| formula | system | theory | remark | ⁶⁷Zn quadrupolar coupling constant C_Q [MHz] |
|---|---|---|---|---|
| reduced-density amorphous InGaZnO₄ (ρ = 5.24 g cm⁻³) | Zn atom (bonded to 3 O; to 4 O without the defect; 1.57 Å from the defect) at an O vacancy (charge 0; the missing O was bonded to 1 Ga and 2 Zn; nearest metals Zn at 1.4 Å, Zn at 1.6 Å, Ga at 1.6 Å, Zn at 3.5 Å and Ga at 3.6 Å) | LAK on r²SCAN geometries | such values missed their lab check; a learned potential made the glass | -11.2 |